Simulation summary

HfTiSe2Te2 (P3m1, trigonal) was studied in PBE+D3(BJ) (remark: doubtful), where its DOS within ~0.2 eV of EF equals 0.337 states/eV per atom. Within AM05, BaAl2PbO6 (P4/mmm) (at 1.5 GPa) is found to have a DOS within ~0.2 eV of EF of 0.591 states/eV per atom. VSnSe4 (vanadium tin selenide) (P3m1, trigonal) was studied in r2SCAN, where its DOS within ~0.2 eV of EF equals 0.423 states/eV per atom, its spin polarization ratio near the Fermi energy equals 71.11 % and its largest single-site spin moment (m_max) equals 1.432 μ_B. LiMoC2 (R-3m) was studied in r2SCAN, where its DOS within ~0.2 eV of EF equals 0.331 states/eV per atom and its average band velocity magnitude at EF equals 4.628 10⁵ m/s. Within PBEsol, the Ru-Ag compound RuAg (P4/mmm, tetragonal) (constrained to the RuIr lattice) is found to have a DOS within ~0.2 eV of EF of 1.441 states/eV per atom and an average band velocity magnitude at EF of 3.417 10⁵ m/s. the Ru-Rh compound RuRh (R-3m, rhombohedral) ((11-20) biaxial strain, ε = -0.75%) was studied in revTPSS (remark: doubtful: the average over energy may be far from the value at the Fermi level itself, and can even change the other way), where its DOS within ~0.2 eV of EF equals 0.992 states/eV per atom. WN (tungsten nitride) (P63mc, hexagonal) was studied in LDA, where its DOS within ~0.2 eV of EF equals 0.679 states/eV per atom and its average band velocity magnitude at EF equals 3.971 10⁵ m/s. BaGeAs2 (P3m1) (on the lattice of PbGeAs2) was studied in PBE+D3(BJ), where its DOS within ~0.2 eV of EF equals 0.833 states/eV per atom and its average band velocity magnitude at EF equals 2.540 10⁵ m/s. the Ta-W-Mo compound TaW2Mo (P2/m, monoclinic) ((001) biaxial strain, ε = +1.5%) was studied in RPBE, where its DOS within ~0.2 eV of EF equals 0.396 states/eV per atom and its average band velocity magnitude at EF equals 7.383 10⁵ m/s. TiNiSi2 (titanium nickel silicide) (P4/mmm, tetragonal) (ε_[001] = +0.8%, uniaxial) was studied in PBE, where its DOS within ~0.2 eV of EF equals 0.501 states/eV per atom, its average band velocity magnitude at EF equals 4.157 10⁵ m/s, its strain energy equals 0.495 meV atom⁻¹ and its axial stress under uniaxial loading (tensile positive) equals 1.495 GPa. Within PBE, GaBAs2 (P3m1, trigonal) (remark: doubtful) is found to have a DOS within ~0.2 eV of EF of 0.041 states/eV per atom. Within PBE, MoN (P63/mmc) is found to have a DOS within ~0.2 eV of EF of 0.400 states/eV per atom. Within PBE+D3(BJ), In2Ga2N3As (P3m1) (at 2 GPa) (remark: doubtful: the k-mesh, or the interpolation on it, may be too coarse) is found to have a DOS within ~0.2 eV of EF of 0.217 states/eV per atom. Ba2CuTeO6 (I4/mmm) (+3% biaxial strain in the (110) plane) was studied in PBEsol (remark: doubtful), where its DOS within ~0.2 eV of EF equals 0.226 states/eV per atom and its spin polarization ratio near the Fermi energy equals -32.06 %. ordered Hf0.5Zr0.5N (C2/m, monoclinic) ((010) biaxial strain, ε = +1.6%) was studied in PBE, where its DOS within ~0.2 eV of EF equals 0.308 states/eV per atom. Within LDA, the Nb-Ir-Cu compound Nb4IrCu3 (P4/mmm, tetragonal) is found to have a DOS within ~0.2 eV of EF of 0.749 states/eV per atom. the Ti-Ta-Al compound TiTaAl2 (Pmmm, orthorhombic) (at 6 GPa) was studied in r2SCAN+rVV10, where its DOS within ~0.2 eV of EF equals 0.542 states/eV per atom and its average band velocity magnitude at EF equals 4.773 10⁵ m/s. the Ru-Bi compound RuBi2 (Pnnm, orthorhombic) was studied in r2SCAN, where its DOS within ~0.2 eV of EF equals 0.144 states/eV per atom, its Hill shear modulus equals 63.77 GPa, its modulus of elasticity (Hill average) equals 158.6 GPa, its Poisson's ratio (Voigt–Reuss–Hill average) equals 0.243, its aggregate compressional wave velocity VP equals 3.972 km/s and its transverse sound velocity vt of the polycrystalline aggregate equals 2.314 km/s. Within PBE, the Nb-Mo-Cu-Al compound Nb3Mo3CuAl (R3, rhombohedral) is found to have a DOS within ~0.2 eV of EF of 1.017 states/eV per atom. Within revTPSS, CaGaAl2As (calcium gallium aluminum arsenide) (P3m1, trigonal) is found to have a DOS within ~0.2 eV of EF of 0.214 states/eV per atom. Within vdW-DF, WMoGeSi3 (Amm2, orthorhombic) (remark: doubtful) is found to have a DOS within ~0.2 eV of EF of 0.128 states/eV per atom. Ru2Nb3N5 (ruthenium niobium nitride) (R-3m, rhombohedral) was studied in r2SCAN, where its DOS within ~0.2 eV of EF equals 0.291 states/eV per atom. Sr2TiTaO6 (strontium titanium tantalum oxide) (P4/mmm, tetragonal) (ε_[100] = +3%, uniaxial) was studied in PBE, where its DOS within ~0.2 eV of EF equals 0.229 states/eV per atom, its strain energy equals 9.912 meV atom⁻¹ and its axial stress under uniaxial loading (tensile positive) equals 8.071 GPa. Within r2SCAN, CuBiO3 (copper bismuth oxide) (R-3c, rhombohedral) (at 6 GPa) (remark: doubtful) is found to have a DOS within ~0.2 eV of EF of 0.263 states/eV per atom.